First-principles data

At the DFT (PBEsol) level, Nb_Ti in gamma-TiAl (P4/mmm) (1 out of 16) shows a density of states within about 0.4 eV of the Fermi level of 0.846 states/eV per atom.
At the DFT (r2SCAN) level, a neutral Rh vacancy in MnRh2O4 (Fd-3m) (28-atom cell) shows a mean outward shift of the defect site's first shell of neighbours of 0.184 Å and a largest shift of a host atom of 0.240 Å.
At the rev-vdW-DF2 level, the (10-10) surface of Sc2InN3 (P-3m1) (d_slab = 5.6 Å) shows a calculated smallest direct gap of 0.428 eV.
According to PET-OMat-S (machine-learned potential), InAlSbAs (Pmm2) has a volume of 29.7 Å³ per atom.
At the DFT (PBE) level, the (100) surface of VNbO4 (I-4m2) (d_slab = 7.7 Å) shows a density of states within about 0.2 eV of the Fermi level of 0.489 states/eV per atom, a spin polarisation near the Fermi level of 89.30 % and a largest spin moment on one atom of 1.765 μB.
At the DFT (LDA) level, neutral Se_Cd (site 2 of 2) in a sheet of Cd2AsPSe6 (30-site supercell) (remark: doubtful) shows an electron affinity of 5.11 eV.
According to DFT (PBEsol), W3NbC3 (Cm) has a volume of 11.3 Å³ per atom.
According to DFT (PBE), a neutral Ta vacancy in TiTaRu2 (Fm-3m) (32-atom cell) (remark: doubtful) has a density of states within about 0.4 eV of the Fermi level of 0.496 states/eV per atom.
At the DFT (LDA) level, P_C in TaNbCN (P3m1) (x_P = 25%) shows a density of states within about 0.4 eV of the Fermi level of 0.390 states/eV per atom.
According to PET-OMat-S (machine-learned potential), the (100) surface of ordered PtGe0.5Si0.5 (Pmn21) (d_slab = 5.4 Å) has a surface energy of 1.18 J/m².
According to PET-MAD-S 1.6 (machine-learned potential), the (11-20) surface of Pb4C3Ge (P3m1) (5.9 Å film) has a surface energy of -0.36 J/m².
According to DFT (PBE), the (100) surface of PtNiSi2 (Pmn21) (d_slab = 7.0 Å) has a mean distance to the nearest neighbour of 2.322 Å, a distance between the film's outermost nuclei of 5.277 Å and a shortest distance between two atoms of 2.247 Å.
In experiments on HfN (Fm-3m), the work function is 3.7 eV. According to DFT (PBEsol), the (001) surface of rocksalt HfN (d_slab = 11.2 Å) has a work function of 2.34 eV.
At the hybrid DFT (HSE06) level, the (010) surface of AgCuS (Cmcm) (d_slab = 6.7 Å) shows an electron affinity of 4.14 eV.
According to DFT (PBEsol), ordered Si0.5Ge0.5 (Imm2) (with +1.2% equibiaxial strain applied parallel to (110)) has a lattice constant a of 3.915 Å, a lattice constant b of 3.963 Å and a lattice constant c of 5.604 Å.
At the PW91 level, the (110) surface of Ti2CN (P4/mmm) (d_slab = 4.3 Å) shows a density of states within about 0.2 eV of the Fermi level of 0.388 states/eV per atom.
At the DFT (PBE) level, an atomically thin sheet of 1T-TiSe2 (1-layer) shows a density of states within about 0.2 eV of the Fermi level of 0.302 states/eV per atom.
Measurements on Bi2Te3 (R-3m) find a smallest direct gap of 0.18 eV. At the HSEsol level, Bi2Te3 (R-3m) shows a calculated smallest direct gap of 0.498 eV.
According to DFT (PBEsol), Bi substituting for Sb in a sheet of SnSb2Te4 (1 in 8) has an electron affinity of 4.31 eV.
According to rSCAN, N substituting for O in Li8ZrO6 (R-3) (16.7% N) has a calculated widest gap near the Fermi level of 2.843 eV and a calculated gap between filled and empty levels of 1.402 eV.
At the DFT (LDA) level, the (110) surface of zinc-blende HfC (F-43m) (3.6 Å film) shows an ionization potential of 4.10 eV.
According to DFT (LDA), a slab cut parallel to the (001) plane of In (~7 Å thick, outermost In replaced by Ag) has a calculated band gap of 0.00 eV.
At the DFT (PBE) level, the (110) surface of B2 CoAl (Pm-3m) (6.0 Å film) shows a density of states within about 0.2 eV of the Fermi level of 0.854 states/eV per atom.
At the DFT (PBEsol) level, Br_Se in ordered MgS0.5Se0.5 (P-4m2) (1 out of 8) shows a calculated widest gap near the Fermi level of 2.341 eV and a calculated gap between filled and empty levels of 0.000 eV.